Simulation summary

Q: What does PBE+D3(BJ) give for AsSbSe2Te (R3m)?
A: The mass per unit volume is 6.233 g/cm3, the ⟨dNN⟩ is 2.780 Å, the unit cell dimension a is 3.988 Å, the cell parameter along the c axis is 27.99 Å and the average distance from the As site to its 6 nearest neighbors is 2.812 Å.

Task: estimate the DFT (PBE) result for Li5TaSe5 (C2/m).
Answer: mass per unit volume 4.273 g/cm3, ⟨dNN⟩ 2.570 Å, unit cell dimension a 12.93 Å, b-axis length 5.081 Å, cell parameter along the c axis 7.624 Å and conventional unit cell angle β 108.6 degrees

Task: estimate the DFT (PBEsol) result for SrBa2SeO6 (Fm-3m).
Answer: mass per unit volume 6.142 g/cm3, ⟨dNN⟩ 2.101 Å, unit cell dimension a 8.344 Å and average distance from the Se site to its 6 nearest neighbors 1.819 Å

Q: What does DFT (PBEsol) give for NiFe (R-3m)?
A: The mass per unit volume is 8.770 g/cm3, the ⟨dNN⟩ is 2.477 Å, the unit cell dimension a is 2.477 Å, the cell parameter along the c axis is 12.24 Å and the average distance from the Fe site to its 12 nearest neighbors is 2.484 Å.
In the lab, NiFe (tetrataenite, P4/mmm) shows a density of 8.28 g/cm³.